DFT results

Calculations on trigonal KSn₂SbSe₆ (P3̄1m, #162) (temperature: 600, bands: hse06, doping: 21) with Boltzmann transport at a constant relaxation time (r²SCAN's bands fitted to HSE06's, with spin-orbit coupling) yield a p-type Seebeck coefficient S (CRTA, p = 10²¹ cm⁻³, T = 600 K) of 96 uV/K, a conductivity mass for p-type doping of 10²¹ cm⁻³ at 600 K of 1.14 m_0, a Nv*K* at 600 K for a hole density of 10²¹ cm⁻³ of 1.8, a p-type PF_max (600 K, τ = 10 fs) of 33.1 μW/(cm K²), a best-axis power factor S²σ at optimal hole doping at 600 K for a relaxation time of 10 fs of 49.3 μW/(cm K²) and a p-type power factor anisotropy at 600 K (best-axis peak over worst-axis value at the same doping) of 34.3.
Calculations on γ-Li₃N (temperature: 600, bands: hse06, doping: 21) with Boltzmann transport at a constant relaxation time (r²SCAN's bands fitted to HSE06's, with spin-orbit coupling) yield a p-type Seebeck coefficient S (CRTA, p = 10²¹ cm⁻³, T = 600 K) of 183 uV/K, a conductivity mass for p-type doping of 10²¹ cm⁻³ at 600 K of 1.06 m_0, a Nv*K* at 600 K for a hole density of 10²¹ cm⁻³ of 7.7, a p-type PF_max (600 K, τ = 10 fs) of 89.4 μW/(cm K²), a best-axis power factor S²σ at optimal hole doping at 600 K for a relaxation time of 10 fs of 89.4 μW/(cm K²) and a p-type power factor anisotropy at 600 K (best-axis peak over worst-axis value at the same doping) of 1.0.
Calculations on rhombohedral Li₃Ti₃Ta₂Co₅Ge₅ (R3m, #160) (temperature: 600, bands: hse06, doping: 21) with Boltzmann transport at a constant relaxation time (r²SCAN's bands fitted to HSE06's, with spin-orbit coupling) yield a p-type Seebeck coefficient S (CRTA, p = 10²¹ cm⁻³, T = 600 K) of 177 uV/K, a conductivity mass for p-type doping of 10²¹ cm⁻³ at 600 K of 2.45 m_0, a Nv*K* at 600 K for a hole density of 10²¹ cm⁻³ of 2.0, a p-type PF_max (600 K, τ = 10 fs) of 36.1 μW/(cm K²), a best-axis power factor S²σ at optimal hole doping at 600 K for a relaxation time of 10 fs of 46.5 μW/(cm K²) and a p-type power factor anisotropy at 600 K (best-axis peak over worst-axis value at the same doping) of 2.8.
With Boltzmann transport at a constant relaxation time (r²SCAN's bands fitted to HSE06's, with spin-orbit coupling), we obtain for RhPTe (Pbca) (temperature: 600, bands: hse06, doping: 21) a p-type Seebeck coefficient S (CRTA, p = 10²¹ cm⁻³, T = 600 K) of 86 uV/K, a conductivity mass for p-type doping of 10²¹ cm⁻³ at 600 K of 0.80 m_0, a Nv*K* at 600 K for a hole density of 10²¹ cm⁻³ of 2.6, a p-type PF_max (600 K, τ = 10 fs) of 26.7 μW/(cm K²), a best-axis power factor S²σ at optimal hole doping at 600 K for a relaxation time of 10 fs of 50.3 μW/(cm K²) and a p-type power factor anisotropy at 600 K (best-axis peak over worst-axis value at the same doping) of 3.6.
Calculations on orthorhombic cesium titanium telluride Cs₂TiTe₃ (Cmcm, #63) (temperature: 600, bands: hse06, doping: 21) with Boltzmann transport at a constant relaxation time (r²SCAN's bands fitted to HSE06's, with spin-orbit coupling) yield a p-type Seebeck coefficient S (CRTA, p = 10²¹ cm⁻³, T = 600 K) of 80 uV/K, a conductivity mass for p-type doping of 10²¹ cm⁻³ at 600 K of 0.72 m_0, a Nv*K* at 600 K for a hole density of 10²¹ cm⁻³ of 2.7, a p-type PF_max (600 K, τ = 10 fs) of 39.4 μW/(cm K²), a best-axis power factor S²σ at optimal hole doping at 600 K for a relaxation time of 10 fs of 118.7 μW/(cm K²) and a p-type power factor anisotropy at 600 K (best-axis peak over worst-axis value at the same doping) of 780.8.